Simulation summary

Cu adatom (single) on Cu(111), top layer Cu_3In in composition | r²SCAN+rVV10 (remark: not checked against measurements; the added element's arrangement is assumed) | hopping diffusion barrier in the easiest direction: 0.490 eV | barrier for exchange with a surface atom: 0.859 eV
lone Co ad-atom on Pd(111) | r²SCAN+rVV10 (remark: this method missed its lab check on barriers; the slab's magnetism may be an artefact) | hopping diffusion barrier in the easiest direction: 0.122 eV
Ru adatom (single) on Ru(0001), top layer Ru_3Ir in composition | DFT-PBEsol (remark: not checked against measurements; functionals disagree on its spin; the added element's arrangement is assumed) | hopping diffusion barrier in the easiest direction: 0.617 eV
a single W adatom on W(110) under 1.5% of biaxial tension | RPBE (remark: not checked against measurements) | hopping diffusion barrier in the easiest direction: 0.940 eV